{"compound": "CF4 adsorbate on a hydroxylated α-Al2O3(0001) surface with a bridging OH coverage of 15.3 per nm²", "system": "coverage 0.73 × 10¹⁴ cm⁻², molecular state", "method": "rev-vdW-DF2//r2SCAN+rVV10", "remark": "not checked against measurements", "E_ads (negative for stable adsorption) [eV]": -0.20}